First-principles data

At the DD-RSH-CAM with spin-orbit coupling level, tetragonal MgCdSn2P4 [I-4, #82] shows a calculated excess of the least direct gap over the band gap by DD-RSH-CAM of 0.00 eV. According to DD-RSH-CAM with spin-orbit coupling, tetragonal Sr2SbCl [I4_1/amd, #141] has a calculated excess of the least direct gap over the band gap by DD-RSH-CAM of 0.00 eV. According to DD-RSH-CAM with spin-orbit coupling, rhombohedral MgHfN2 [R-3m, #166] has a calculated excess of the least direct gap over the band gap by DD-RSH-CAM of 1.20 eV. At the DD-RSH-CAM with spin-orbit coupling level, orthorhombic Ba2ThSe4 [Pbam, #55] shows a calculated excess of the least direct gap over the band gap by DD-RSH-CAM of 0.00 eV. At the DD-RSH-CAM with spin-orbit coupling level, YAG (Y3Al5O12) [Ia-3d] shows a calculated excess of the least direct gap over the band gap by DD-RSH-CAM of 0.00 eV. At the DD-RSH-CAM with spin-orbit coupling level, orthorhombic YBiSn2O7 [Imma, #74] shows a calculated excess of the least direct gap over the band gap by DD-RSH-CAM of 0.00 eV. At the DD-RSH-CAM level, trigonal neodymium dioxymonocyanamide (Nd2O2(CN2)) [P-3m1, #164] (remark: 4f levels left out) shows a calculated excess of the least direct gap over the band gap by DD-RSH-CAM of 0.00 eV. According to DD-RSH-CAM with spin-orbit coupling, Sr2MgWO6 [I4/m] has a calculated excess of the least direct gap over the band gap by DD-RSH-CAM of 0.02 eV. At the DD-RSH-CAM with spin-orbit coupling level, Si3As4 [P-43m] shows a calculated excess of the least direct gap over the band gap by DD-RSH-CAM of 0.07 eV. According to DD-RSH-CAM with spin-orbit coupling, orthorhombic Mg2AsN3 [Cmc2_1, #36] has a calculated excess of the least direct gap over the band gap by DD-RSH-CAM of 0.07 eV. At the DD-RSH-CAM with spin-orbit coupling level, Sr5Ta4O15 [P-3m1] shows a calculated excess of the least direct gap over the band gap by DD-RSH-CAM of 0.03 eV. According to DD-RSH-CAM with spin-orbit coupling, sulvanite-type copper tantalum telluride has a calculated excess of the least direct gap over the band gap by DD-RSH-CAM of 0.68 eV.